DFT results

r2SCAN+rVV10 + spin-orbit coupling run on O on an outer site of N in free-standing monolayer WSi2N4 (remark: such values missed their lab check) finished: transition level ε(+/-) measured from the VBM = 1.70 eV, transition level ε(+/-) measured down from the CBM = 0.53 eV, position of the +1/-1 defect transition level relative to E_vac = -3.52 eV
G0W0@r2SCAN + r2SCAN relaxation energies run on anatase titania, substitutional vanadium impurity at the titanium site (remark: less sure for a partly filled d or f shell; the host's gap is unsure; not converged with the cell's size; not checked against measurements) finished: transition level ε(+/0) measured from the VBM = 2.31 eV
HISS run on hexagonal gallium(III) nitride, molybdenum interstitial (Mo_i), net spin 2 μB at charge +2 and 1 μB at charge +1 (remark: this method missed its lab check) finished: transition level ε(2+/+) measured from the VBM = 2.86 eV, transition level ε(2+/+) measured down from the CBM = 1.20 eV
r2SCAN with HSE06 band edges run on wurtzite aluminum nitride (space group P6_3mc), substitutional antimony impurity at the aluminum site (SbAl) (remark: a charge may not be stable; the host's gap may be too narrow) finished: transition level ε(+/0) measured from the VBM = 3.33 eV, donor ionization energy (+/0) = 2.26 eV, acceptor ionization energy (0/-) = 4.81 eV, transition level ε(0/-) measured down from the CBM = 0.79 eV, transition level ε(-/2-) measured from the VBM = 4.98 eV, transition level ε(-/2-) measured down from the CBM = 0.62 eV
r2SCAN with HSE06 band edges run on CaF2 (space group Fm-3m), As on F's site (remark: an unsure finite-size correction; the host's gap may be too narrow) finished: transition level ε(4+/3+) measured from the VBM = 3.29 eV, transition level ε(4+/3+) measured down from the CBM = 6.15 eV, transition level ε(3+/2+) measured from the VBM = 3.71 eV, transition level ε(3+/2+) measured down from the CBM = 5.74 eV
r2SCAN with HSE06 band edges run on cubic diamond (carbon), boron interstitial (B_i) (remark: a lower state may be missing; the guest may have taken a host atom's site; the host's gap may be too narrow) finished: transition level ε(+/0) measured from the VBM = 1.33 eV, donor ionization energy (+/0) = 3.97 eV
HISS run on diamond cubic silicon, substitutional manganese dopant (MnSi), net spin 3 μB at charge 0 and 4 μB at charge -1 (remark: may be a broken-symmetry spin state; this method missed its lab check) finished: acceptor ionization energy (0/-) = 0.76 eV, transition level ε(0/-) measured down from the CBM = 0.66 eV [experiment: Si (Fd-3m): defect level below the conduction band 0.43 eV (for Mn, acceptor, substitutional), defect level below the conduction band 0.43 eV (for Mn, acceptor, substitutional Mn)]
G0W0@r2SCAN + r2SCAN relaxation energies run on ordered Hf0.5Zr0.5O2 (space group Cmmm), substitutional silicon impurity at the oxygen site (SiO), on the 4g site with 1 Hf + 2 Zr neighbours at a mean 2.10 Å (remark: the host's gap may be too narrow; the carriers probably lie mostly on the host's atoms; not converged with the cell's size; not checked against measurements) finished: transition level ε(0/2-) measured from the VBM = 4.43 eV
dielectric-dependent range-separated hybrid r2SCAN run on adatom of Au on free-standing monolayer MoS2 (2H) under 2% biaxial compression (remark: such values missed their lab check) finished: transition level ε(+/0) measured from the VBM = 0.82 eV, donor ionization energy (+/0) = 2.19 eV, position of the +1/0 defect transition level relative to E_vac = -5.75 eV, acceptor ionization energy (0/-) = 2.43 eV, transition level ε(0/-) measured down from the CBM = 0.58 eV, position of the 0/-1 defect transition level relative to E_vac = -4.14 eV
hybrid DFT (HSE06) run on bixbyite In2O3 (space group Ia-3), Tc on In's site, in its lowest form at each charge (remark: its two charges lie on unlike sites or axes; not checked against measurements) finished: transition level ε(2+/+) measured from the VBM = 1.25 eV, pressure coefficient of the (+2/+1) transition level relative to the valence band maximum = -7 meV/GPa, d(EC − ET)/dp, +2/+1 level = 44 meV/GPa
rev-vdW-DF2 run on an adatom of Si on free-standing monolayer 2H-WS2 (remark: such values missed their lab check) finished: transition level ε(2+/+) measured from the VBM = -0.10 eV, transition level ε(2+/+) measured down from the CBM = 1.96 eV, position of the +2/+1 defect transition level relative to E_vac = -6.03 eV, transition level ε(+/0) measured from the VBM = 0.71 eV, donor ionization energy (+/0) = 1.15 eV, position of the +1/0 defect transition level relative to E_vac = -5.22 eV
DFT (r2SCAN) run on oxygen interstitial (O_i) in amorphous InGaZnO4, at a site where it rests at charge 0 as a peroxide ion, with O bonded to Ga at 1.86 Å, Ga at 2.25 Å, and O bonded to Zn at 1.92 Å (remark: a learned potential made the glass; not checked against measurements, and a related check on crystals missed; one site in one model; includes a lasting rearrangement of the glass) finished: transition level ε(0/2-) measured from the VBM = 0.28 eV
PBEsol on r2SCAN geometries run on one excess Ru atom in hydrogenated a-SiCN at 21 at.% H, mean over cells' lowest sites (remark: not checked against measurements; the glass is a bond-switching model; charge or spin leaves the guest in some cells; the guest binds to a flaw of the glass in some cells; this method may prefer other sites; inside a band) finished: transition level ε(3+/2+) measured from the VBM = -0.46 eV
rev-vdW-DF2 run on F substitutional at the O site of freestanding single-layer SnO (remark: such values missed their lab check) finished: transition level ε(-/2-) measured from the VBM = 3.69 eV, transition level ε(-/2-) measured down from the CBM = -0.65 eV, position of the -1/-2 defect transition level relative to E_vac = -1.89 eV
hybrid DFT (HSE06) run on monoclinic HfO2 (space group P21/c), interstitial O, in its lowest form at each charge (remark: not checked against measurements) finished: transition level ε(+/0) measured from the VBM = 0.94 eV, pressure coefficient of the (+1/0) transition level relative to the valence band maximum = -22 meV/GPa, d(EC − ET)/dp, +1/0 level = 22 meV/GPa
r2SCAN with HSE06 band edges run on ordered Ge0.25Si0.75 (space group P-4m2), substitutional selenium impurity at the germanium site (SeGe), an ordered alloy (remark: may be too deep; only probably shallow; this method missed its lab check) finished: transition level ε(+/0) measured from the VBM = 0.83 eV, donor ionization energy (+/0) = 0.09 eV
DD-RSH-CAM run on As2Se3 (space group C2/m), interstitial Si (remark: a charge may not be stable; a lower state may be missing; this method missed its lab check) finished: transition level ε(4+/2+) measured from the VBM = 0.05 eV, transition level ε(4+/2+) measured down from the CBM = 0.89 eV
r2SCAN+rVV10 + spin-orbit coupling run on Se_Sn in a puckered SnSe single layer without substrate (remark: one charge is never the lowest in HSE06 (negative U); such values missed their lab check) finished: transition level ε(2+/+) measured from the VBM = -0.26 eV, transition level ε(2+/+) measured down from the CBM = 1.56 eV, position of the +2/+1 defect transition level relative to E_vac = -4.90 eV
G0W0@r2SCAN + r2SCAN relaxation energies run on rutile MgF2 (space group P42/mnm), interstitial Cl (remark: a lower state may be missing; the guest may have taken a host atom's site; an unsure finite-size correction; the carriers may be the host's own; a charge may not be stable; the host's gap may be too narrow; not converged with the cell's size; not checked against measurements) finished: transition level ε(2+/+) measured from the VBM = 2.05 eV
DD-RSH-CAM + a hydrogenic model with r2SCAN's band mass run on rutile stannic oxide, substitutional phosphorus impurity at the tin site (PSn) (remark: the host's gap may be too wide; this method missed its lab check) finished: transition level ε(+/0) measured from the VBM = 4.12 eV, donor ionization energy (+/0) = 0.03 eV
rev-vdW-DF2 run on S substituting for Sn in free-standing monolayer 1T-SnS2 (remark: such values missed their lab check) finished: acceptor ionization energy (0/-) = 1.89 eV, transition level ε(0/-) measured down from the CBM = -0.41 eV, position of the 0/-1 defect transition level relative to E_vac = -5.05 eV, transition level ε(-/2-) measured from the VBM = 2.28 eV, transition level ε(-/2-) measured down from the CBM = -0.79 eV, position of the -1/-2 defect transition level relative to E_vac = -4.67 eV
r2SCAN+rVV10 run on substitutional Co on the W site in freestanding 2H-WSe2 monolayer (remark: such values missed their lab check) finished: transition level ε(-/2-) measured from the VBM = 1.93 eV, transition level ε(-/2-) measured down from the CBM = -0.23 eV, position of the -1/-2 defect transition level relative to E_vac = -3.41 eV
DD-r2SCAN run on alpha-Al2O3 (space group R-3c), Sb on Al's site, net spin 1 μB at charge -3 and 0 μB at charge -4, in a metastable form at charge -3 (remark: one charge is never the lowest (negative U); an unsure charge correction) finished: transition level ε(3-/4-) measured from the VBM = 8.23 eV, transition level ε(3-/4-) measured down from the CBM = 1.92 eV
dielectric-dependent range-separated hybrid r2SCAN run on In substitutional at the Bi site of freestanding single-layer BiOCl (remark: no stable state was found at the charge between them; such values missed their lab check) finished: transition level ε(2+/0) measured from the VBM = 0.75 eV, transition level ε(2+/0) measured down from the CBM = 4.18 eV, position of the +2/0 defect transition level relative to E_vac = -8.05 eV
hybrid DFT (HSE06) run on 4H-silicon carbide (space group P6_3mc), substitutional calcium impurity at the carbon site (CaC), on the 2b site with 4 Si neighbours at a mean 1.88 Å (remark: the host's gap may be too narrow) finished: transition level ε(4+/3+) measured from the VBM = 0.46 eV, transition level ε(4+/3+) measured down from the CBM = 2.68 eV, transition level ε(3+/2+) measured from the VBM = 1.01 eV, transition level ε(3+/2+) measured down from the CBM = 2.13 eV, acceptor ionization energy (0/-) = 2.59 eV, transition level ε(0/-) measured down from the CBM = 0.55 eV
hybrid DFT (HSE06) run on one N atom replacing one O atom in amorphous In-Ga-Zn oxide (In:Ga:Zn atomic ratio 2:3:1), at an O site originally bonded to Ga at 1.86 Å, Ga at 2.06 Å, In at 2.20 Å, In at 2.23 Å (remark: a learned potential made the glass; not checked against measurements, and a related check on crystals missed; one site in one model) finished: transition level ε(+/-) measured from the VBM = 1.63 eV
r2SCAN+rVV10 run on O on Cl's site in free-standing monolayer ZrNCl (β) (remark: a carrier spreads over the cell; one charge is never the lowest in HSE06 (negative U); such values missed their lab check) finished: transition level ε(+/0) measured from the VBM = 0.32 eV, donor ionization energy (+/0) = 1.88 eV, position of the +1/0 defect transition level relative to E_vac = -6.63 eV, acceptor ionization energy (0/-) = 0.30 eV, transition level ε(0/-) measured down from the CBM = 1.89 eV, position of the 0/-1 defect transition level relative to E_vac = -6.64 eV
G0W0@r2SCAN + r2SCAN relaxation energies run on zinc-blende boron nitride, substitutional ruthenium impurity at the boron site (RuB) (remark: less sure for a partly filled d or f shell; a charge may not be stable; an unsure finite-size correction; the host's gap may be too narrow; not converged with the cell's size; not checked against measurements) finished: transition level ε(2+/+) measured from the VBM = 0.24 eV
DD-PBE0 on r2SCAN geometries run on one extra Zn atom in amorphous SiC:H containing 42% H, mean over cells' lowest sites (remark: not checked against measurements; the glass is a bond-switching model; a charge between them is left out, as it didn't stay on the guest) finished: transition level ε(2+/0) measured from the VBM = 0.80 eV
DD-RSH-CAM run on Si2ON2 (space group Cmc21), interstitial Cu (remark: a lower state may be missing; the carriers may be the host's own; less sure for a partly filled d or f shell; the host's gap may be too wide; this method missed its lab check) finished: transition level ε(+/-) measured from the VBM = 6.16 eV, transition level ε(+/-) measured down from the CBM = 1.95 eV
rev-vdW-DF2 run on Ni on Se's site in free-standing monolayer 2H-MoSe2 (remark: such values missed their lab check) finished: acceptor ionization energy (0/-) = 1.45 eV, transition level ε(0/-) measured down from the CBM = 0.04 eV, position of the 0/-1 defect transition level relative to E_vac = -4.08 eV, transition level ε(-/2-) measured from the VBM = 2.28 eV, transition level ε(-/2-) measured down from the CBM = -0.79 eV, position of the -1/-2 defect transition level relative to E_vac = -3.25 eV
DD-RSH-CAM + a hydrogenic model with r2SCAN's band mass run on wurtzite zinc(II) oxide (space group P6_3mc), substitutional indium impurity at the zinc site (InZn) (remark: the host's gap may be too wide; this method missed its lab check) finished: transition level ε(+/0) measured from the VBM = 3.91 eV, donor ionization energy (+/0) = 0.03 eV [experiment: ZnO (P63mc): defect level below the conduction band 63 meV, or 0.063 eV (for In, donor, Zn site), defect level below the conduction band 63 meV (for In, donor, dilute limit)]